Calculated properties

Crystal  Space group  Method  Remark  Energy of mixing from Mg2Sc2Cu and Mg2Sc2Zn in the I4/mmm structure [meV/atom]
orthorhombic CuZnSc4Mg4  Cmmm  r2SCAN  doubtful  7.420